DFT results

Task: estimate the r²SCAN with HSE06's shift result for amorphous 56HfO2·44BaO (remark: a learned potential made the glass).
Answer: calculated Tauc gap 5.212 eV and refractive index at 633 nm 1.929

Q: What does r²SCAN with HSE06's shift give for amorphous Si66Ge28Ca6 oxide (remark: a learned potential made the glass)?
A: The calculated Tauc gap is 5.870 eV and the refractive index at 633 nm is 1.519.

Task: estimate the r²SCAN with HSE06's shift result for amorphous 55.1Al2O3·31.8Li2O·13.1SiO2 (remark: a learned potential made the glass).
Answer: calculated Tauc gap 5.648 eV and refractive index at 633 nm 1.603

Task: estimate the r²SCAN with HSE06's shift result for a-As21Sb29Te18Se32 (remark: a learned potential made the glass; this method failed a lab check: Tauc gap, between like materials).
Answer: calculated Tauc gap 0.923 eV

Q: What does r²SCAN with HSE06's shift give for a-Ge28Se39S33 (remark: a learned potential made the glass; this method failed a lab check: Tauc gap, between like materials)?
A: The calculated Tauc gap is 2.012 eV.

Q: What does r²SCAN with HSE06's shift give for amorphous Zr51Al37La12 oxide (remark: a learned potential made the glass)?
A: The calculated Tauc gap is 5.369 eV and the refractive index at 633 nm is 1.986.

Task: estimate the r²SCAN with HSE06's shift result for amorphous 50.4Al2O3·42.1SiO2·7.5CaO (remark: a learned potential made the glass).
Answer: calculated Tauc gap 5.916 eV and refractive index at 633 nm 1.620

Q: What does r²SCAN with HSE06's shift give for amorphous 68.9SnO2·13Al2O3·18.1GeO2 (remark: a learned potential made the glass)?
A: The calculated Tauc gap is 2.665 eV and the refractive index at 633 nm is 1.978.

Q: What does r²SCAN with HSE06's shift give for a-Al0.57Y0.23Si0.2O1.371N0.152 (remark: a learned potential made the glass)?
A: The calculated Tauc gap is 5.361 eV and the refractive index at 633 nm is 1.766.

Task: estimate the r²SCAN with HSE06's shift result for amorphous Si86Y14 oxynitride with 56% N (remark: a learned potential made the glass).
Answer: calculated Tauc gap 4.757 eV and refractive index at 633 nm 1.877

Task: estimate the r²SCAN with HSE06's shift result for amorphous Si65B17Al10Li8 oxide (remark: a learned potential made the glass).
Answer: calculated Tauc gap 7.428 eV and refractive index at 633 nm 1.494

Q: What does r²SCAN with HSE06's shift give for amorphous Hf59Ge22Ta19 oxide (remark: a learned potential made the glass)?
A: The calculated Tauc gap is 5.049 eV and the refractive index at 633 nm is 2.025.

Q: What does r²SCAN with HSE06's shift give for amorphous Sb7Ge5Se88 (remark: a learned potential made the glass; this method failed a lab check: Tauc gap, between like materials)?
A: The calculated Tauc gap is 1.313 eV.

Task: estimate the r²SCAN with HSE06's shift result for a-Ge7Sb25Te68 (remark: a learned potential made the glass; this method failed a lab check: Tauc gap, between like materials).
Answer: calculated Tauc gap 0.566 eV

Q: What does r²SCAN with HSE06's shift give for amorphous 87.2HfO2·10.3SiO2·2.6Ta2O5 (remark: a learned potential made the glass)?
A: The calculated Tauc gap is 5.335 eV and the refractive index at 633 nm is 2.079.

Task: estimate the r²SCAN with HSE06's shift result for a-Al0.46B0.3Si0.24O0.879N0.494 (remark: a learned potential made the glass).
Answer: calculated Tauc gap 5.155 eV and refractive index at 633 nm 1.725

Q: What does r²SCAN with HSE06's shift give for a-Si0.6B0.23Al0.17O0.996N0.536 (remark: a learned potential made the glass)?
A: The calculated Tauc gap is 5.477 eV and the refractive index at 633 nm is 1.682.

Task: estimate the r²SCAN with HSE06's shift result for a-Si0.94Al0.06O0.266N1.136 (remark: a learned potential made the glass).
Answer: calculated Tauc gap 4.726 eV and refractive index at 633 nm 1.954

Task: estimate the r²SCAN with HSE06's shift result for a-In5Ge8Se87 (remark: a learned potential made the glass; this method failed a lab check: Tauc gap, between like materials).
Answer: calculated Tauc gap 1.412 eV

Q: What does r²SCAN with HSE06's shift give for amorphous Si91B9 oxynitride with 55% N (remark: a learned potential made the glass)?
A: The calculated Tauc gap is 4.932 eV and the refractive index at 633 nm is 1.777.

Q: What does r²SCAN with HSE06's shift give for amorphous Sb24As17Se51Te8 (remark: a learned potential made the glass; this method failed a lab check: Tauc gap, between like materials)?
A: The calculated Tauc gap is 1.248 eV.

Task: estimate the r²SCAN with HSE06's shift result for a-Zr0.53Sr0.47O1.17N0.24 (remark: a learned potential made the glass).
Answer: calculated Tauc gap 3.799 eV and refractive index at 633 nm 2.057

Q: What does r²SCAN with HSE06's shift give for a-Ge29Se66S5 (remark: a learned potential made the glass; this method failed a lab check: Tauc gap, between like materials)?
A: The calculated Tauc gap is 1.723 eV.

Q: What does r²SCAN with HSE06's shift give for amorphous 35B2O3·40.6SiO2·19.6ZnO·4.9P2O5 (remark: a learned potential made the glass)?
A: The calculated Tauc gap is 6.230 eV and the refractive index at 633 nm is 1.510.